When Hf4AsGeN2 [P-6m2, no. 187] is calculated with MACE-MPA-0 (machine-learned potential), the K0 is 156 GPa.

When ordered Ga1.5Al0.5PN [Amm2, no. 38] is calculated with DFT (PBEsol), the K0 is 120 GPa.

When ordered Sr0.5Ca0.5PtGa [P-3m1, no. 164] is calculated with MACE-MPA-0 (machine-learned potential), the K0 is 58 GPa.

When K2PdS2 [Cmc21, no. 36] is calculated with SevenNet-0 (machine-learned potential), the K0 is 33 GPa.